First-principles data

zinc-blende InP (F-43m), Ru on In's site, in its lowest form at each charge by HSE => relaxation volume (charge +1, Fermi level at the valence band top) -16.1 Å³, relaxation volume (charge +1, Fermi level at the conduction band bottom) -2.0 Å³, slope of the formation energy with tensile biaxial strain in the (001) plane (charge +1, Fermi level at the valence band top) 65 meV/%, slope of the formation energy with tensile strain under uniaxial stress along [110] (charge +1, Fermi level at the valence band top) 32 meV/%
InAl3As4 (P-43m), Sr on In's site, an ordered alloy by r2SCAN with HSE06 band edges + a polaron self-interaction correction (remark: may be too deep; this method missed its lab check) => transition level above valence band (0/-1) 0.63 eV, transition level below conduction band (0/-1) 1.52 eV
reaction Ir(cod)(Cp)* + H* → Ir(cod)* + CpH* on Ir(211), cod: 1,5-cyclooctadiene by harmonic transition-state theory on rev-vdW-DF2 (remark: this method missed its lab check on barriers; the saddle is only one stage's, and another may be higher; the barrier may be far too high, as the path may not begin at the reactant's lowest pose; DFT didn't follow the whole path) => log10 of the backward rate constant in s⁻¹ (300 °C, per site at unit coverages) -26.0
lone W adatom on biaxially stretched single-layer WSe2 (1.5% tensile strain) by r2SCAN+rVV10 => distance to the nearest Se atom (at the easiest hop's saddle) 2.70 Å, height above the clean surface's outermost atom (at the easiest hop's saddle) 2.12 Å, Bader charge (at the easiest hop's saddle) 0.30 e, magnitude of its Hirshfeld spin moment (at the easiest hop's saddle) 4.94 μB
regular Si-Si bond with added NH near the interface of Si4O5N2 on Si(001), at a depth of 0.1 Å in amorphous Si4O5N2 from interface 2 by r²SCAN (remark: one site in one model; shallow levels aren't counted; a lower structure may be missing; the passivant doesn't stay bonded at the defect; the defect moves or rebonds away from this site) => stable charge across the gap of Si 0.00 e
post-reactive complex for WO(C2H5)F3 + Zn(C2H5)2 → WO(C2H5)2F2 + Zn(C2H5)F (ligand exchange, gas phase), singlet spin state by ωB97X-D3(BJ) => W-F distance (bond that the reaction breaks) 2.14 Å, W-F Mayer bond order (bond that the reaction breaks) 0.37, Zn-C distance (bond that the reaction breaks) 3.11 Å, Zn-C Mayer bond order (bond that the reaction breaks) 0.00, W-C distance (bond that the reaction forms) 2.14 Å, W-C Mayer bond order (bond that the reaction forms) 1.05
protolytic elimination of HCl from CoCl2 + H2O2 to form Co(OOH)Cl in the gas phase by r2SCAN-D4//ωB97X-D3(BJ) (remark: the same calculation in ωB97M-V missed its lab check on transition metals' reaction enthalpies) => reaction enthalpy at 298 K 34.9 kJ/mol
GeO2 (amorphous), reaction Ge-O + CH3OH → Ge-OCH3 + H-O of one molecule with one Ge-O bond, attack on Ge bonded to 4 O, cleaving one 1.77 Å bond to O that bridges 2 Ge at 111°, site chosen for low product energy by r2SCAN on r2SCAN+rVV10 geometries (remark: not checked against measurements; a learned potential made the glass; other bonds change too) => energy of the molecule beside the bond before it reacts (relative to the free gas and the empty glass) -0.71 eV
gaseous Ir(C5Me5), name: (pentamethylcyclopentadienyl)iridium by binary-encounter-Bethe (BEB) theory on G0W0 levels//ωB97X-D3(BJ) (remark: not checked against measurements; a ground state's spin is unsure) => total electron-impact ionization cross section at 8 eV 1.19 Å², total electron-impact ionization cross section at 10 eV 3.23 Å², total electron-impact ionization cross section at 12 eV 5.39 Å², total electron-impact ionization cross section at 15 eV 9.41 Å², total electron-impact ionization cross section at 20 eV 17.3 Å², total electron-impact ionization cross section at 30 eV 27.8 Å²
gaseous Hf(SMe)4, name: tetrakis(methanethiolato)hafnium by binary-encounter-Bethe (BEB) theory on G0W0 levels//ωB97X-D3(BJ) (remark: not checked against measurements) => total electron-impact ionization cross section at 70 eV 34.0 Å², total electron-impact ionization cross section at 100 eV 32.0 Å², total electron-impact ionization cross section at 200 eV 24.2 Å², total electron-impact ionization cross section at 500 eV 13.7 Å², total electron-impact ionization cross section at 1000 eV 8.17 Å²
gaseous CuF(vtms), name: fluoro(vinyltrimethylsilane)copper by G0W0@ωB97X-D3(BJ)//ωB97X-D3(BJ) (remark: not checked against measurements) => binding energy of occupied level 19 (counted from the highest, with levels of like energy grouped) 20.1 eV, binding energy of occupied level 20 (counted from the highest, with levels of like energy grouped) 22.4 eV, binding energy of occupied level 21 (counted from the highest, with levels of like energy grouped) 23.3 eV, binding energy of occupied level 22 (counted from the highest, with levels of like energy grouped) 25.4 eV, binding energy of occupied level 23 (counted from the highest, with levels of like energy grouped) 32.6 eV
monoclinic hafnium oxide, La-Cu pair (La_Hf–Cu_i), charge +1, spin 1/2, about C1 symmetry, nucleus: O with 1 Cu at 1.92 Å and 3 Hf at 2.13 to 2.21 Å, 1.92 Å from the atom with the most spin by HSE => net p spin on the atom (in its PAW sphere) 0.080 electrons
aluminum nitride (P6_3mc), O_i at a pure-edge threading dislocation with b = 1/3⟨11-20⟩, Burgers vector 1/3⟨11-20⟩, line along [0001], glide plane (1-100), core structure: 4 ring, one defect per 10.0 Å of line by HSE06 on r2SCAN geometries (remark: the same calculation in r2SCAN missed its lab check in Si; the clean core has a lower form, which was corrected for; the core shifts or is rebuilt, so it depends on the defects' spacing) => binding energy to the dislocation (positive if they attract, Fermi level at mid-gap, charge -1 at the core and 0 in the bulk) 4.78 eV
sapphire (alumina), C-Cu pair (C_O–Cu_i), charge 0, spin 1/2, about C1 symmetry, nucleus: O with 4 Al at 1.88 to 2.14 Å and 1 Cu at 2.10 Å, 2.1 Å from the atom with the most spin by HSE => principal ¹⁷O hyperfine value (smallest in size) -10.4 MHz, principal ¹⁷O hyperfine value (middle in size) -10.6 MHz, principal ¹⁷O hyperfine value (largest in size) -27.1 MHz, core-polarization part of the isotropic ¹⁷O hyperfine coupling 4.04 MHz
cubic indium arsenide (F-43m), Sn dopant on an As site, defect conc. 1E20/cm3, q = +1, 2 unpaired e⁻, excl. free-carrier scattering by HSE06 (partly with r2SCAN force constants) + T-matrix and Boltzmann transport (remark: the same calculation in r2SCAN missed its lab check on dopants that give free carriers; the defect's scattering is probably a little low; leaves out scattering by the defect's spin or reorientation; rough, as its electronic state depends on the k-points) => lattice thermal conductivity at 300 K (with only the defect's force-constant change) 13.4 W/(m K)
freestanding (100)-oriented HfO2 thin film 6 cation layers thick, cut from the ferroelectric orthorhombic Pca2_1 phase, P ∥ c, bare 1×2 slab cell, 1 Ta-for-Hf and 1 N-for-O substitutions per 51 Å², dopants in the top cation layer by r2SCAN+rVV10 (remark: not checked against measurements) => shortest distance from Ta to N 1.91 Å, mean change in the bond vectors far from the dopants 0.01 Å
bare Ru(0001), C atom (bonded to 3 H and C; one of 4 alike) of intact adsorbed Zr(NEtMe)4, coverage 0.63 per nm² by r2SCAN ΔSCF on r2SCAN+rVV10 geometries (remark: its lab check passed, but had no case like this) => core-level C 1s binding energy (from the Fermi level, calibrated to one measured line) 284.72 eV
MeOH adsorbed on fluorinated MgO(111), with 13.1 bridging F per nm², coverage 1.09 per nm², intact by r2SCAN+rVV10 => net Bader charge on the adsorbate 0.01 e, vacuum level shift on adsorption -0.42 eV
amorphous indium gallium zinc oxide with an atomic ratio of In:Ga:Zn = 5:1:6, O atom (bonded to 4 Zn; 3.13 Å from the defect) at an O vacancy (charge 0; the missing O was bonded to 2 In and 2 Zn; nearest metals In at 1.6 Å, In at 1.9 Å, Zn at 2.3 Å, Zn at 2.7 Å and Zn at 2.9 Å) by LAK on r2SCAN geometries (remark: such values missed their lab check; a learned potential made the glass) => quadrupole coupling C_Q of ¹⁷O 1.67 MHz
4H-SiC(000-1), with one H on each top C atom, etch step (*Si)CH3 + *Si-H → *Si-*Si + CH4(g) (CH4 leaving, with a neighbour's H; once the site has reacted with 2 H2), 0.98 nm² cell by transition-state theory on rev-vdW-DF2//r2SCAN+rVV10 (remark: r2SCAN+rVV10 missed its lab check on barriers; on the hexagonally stacked one of this polytype's two terraces) => log10 of the rate constant of crossing the barrier in s⁻¹ (25 °C) -4.6, log10 of the rate constant of crossing the barrier in s⁻¹ (250 °C) 3.4, log10 of the rate constant of crossing the barrier in s⁻¹ (600 °C) 7.7
reaction Co(iPr-amd)2* → Co(CH3CH(CH2)NC(CH3)NCH(CH3)CH3)(iPr-amd)* + H* on Co/Si-terminated CoSi(100) precovered with 5.1 Cl per nm², 1.56 nm² cell, iPr-amd: N,N'-diisopropylacetamidinate by harmonic transition-state theory on optB88-vdW//rev-vdW-DF2 (remark: the same calculation in rev-vdW-DF2 missed its lab check on clean surfaces' barriers; includes a transfer of charge that depends on the cell, and is probably overstated; the surface itself rearranges; the layer rearranges into a higher form than its reference, and a lower one may exist; may be too fast, as any rise to the separated fragments isn't counted) => log10 of the forward rate constant in s⁻¹ (200 °C) -7.5, log10 of the forward rate constant in s⁻¹ (300 °C) -4.9, log10 of the forward rate constant in s⁻¹ (400 °C) -3.1
aqueous reaction SiF3-NHSi(OH)3 + F⁻ (Si–N cleavage, SiN_x cluster model), 1 M etchant, 3 more waters treated explicitly, associative channel, distinct from the lowest-lying path found by ωB97M-V/C-PCM//B3LYP-D4 (remark: this method missed its lab check; ωB97M-V's Si-N barriers are far below those from measured etch rates) => Gibbs energy barrier at 25 °C (largest rise from the reactants or any minimum reached first) 64.9 kJ/mol
the aqueous cleavage of the Si-O bond of SiF3-OTi(OH)3 (a cluster model of a silicate of Ti) by F⁻, 3 further explicit waters, etchant at 1 mol/L, associative path by r2SCAN-D4/SMD//B3LYP-D4 (remark: this method missed its lab check; includes the metal's uptake of water; the metal may hold too few waters; forms with a further bridge, which can be much lower, were left out) => Gibbs energy of the reactant complex relative to the separated reactants (25 °C) 0.1 kJ/mol, Gibbs energy of the first transition state relative to the separated reactants (Si-F forms, 25 °C) 4.5 kJ/mol, Gibbs energy of the first intermediate relative to the separated reactants (adduct, 25 °C) -30.3 kJ/mol, Gibbs energy of the second transition state relative to the separated reactants (Si-O forms, 25 °C) -4.8 kJ/mol, Gibbs energy of the second intermediate relative to the separated reactants (adduct, 25 °C) -24.1 kJ/mol, Gibbs energy of the third transition state relative to the separated reactants (H transfer, 25 °C) -22.7 kJ/mol
initially clean Al(111) with 3.6 Cl atoms added per nm², recoil ejection of AlCl from the surface, kick along the outward normal to the group fragment of 1 Al and 1 Cl as a whole, which has 2 Al-Al and 2 Al-Cl bonds to the surface and whose Al lies 1.65 Å below the highest atom, 0.83 nm² cell at 0 K, one trajectory after a recoil of 2.249 eV, the departing fragment being the kicked atoms with any ligands that hung on them, less any that have broken away by r2SCAN molecular dynamics => kinetic energy of the departing fragment along the normal (at 21.87 fs) 1.76 eV, kinetic energy of the departing fragment along the normal (at 44.15 fs) 0.92 eV, kinetic energy of the departing fragment along the normal (at 102.58 fs) 0.03 eV, kinetic energy of the departing fragment along the normal (at 231.14 fs) 0.21 eV